According to HSE06 on r²SCAN geometries, a Zn atom (bonded to 4 O; 3.74 Å from the defect) at an O vacancy holding two H (charge +2; as one H on metal and a hydroxyl; the missing O was bonded to 3 In and 1 Zn; nearest metals In at 2.1 Å, In at 2.1 Å, In at 2.6 Å, Zn at 2.7 Å and Ga at 3.2 Å) in melt-quenched amorphous InGaZnO₄ (quench rate 3 K/ps) (remark: such values missed their lab check; a learned potential made the glass) has a zinc-67 quadrupolar coupling C_Q of -26.6 MHz.
At the HSE06 level, interstitial Cu in alpha-quartz SiO2 in P3221 (charge 0, spin 1/2, about C2 symmetry, nucleus: O with 2 Si at 1.62 Å, 4.57 Å from the atom with the most spin, mean of 2 alike) (remark: this charge is never the stable one) shows a ¹⁷O HFC principal value Aii (lowest in magnitude) of -3.68 MHz, a ¹⁷O principal hyperfine coupling constant (middle by magnitude) of -3.77 MHz, a principal component of A(¹⁷O) with the largest absolute value of -7.24 MHz and a core-polarization contribution to the ¹⁷O isotropic hyperfine coupling constant of 0.77 MHz.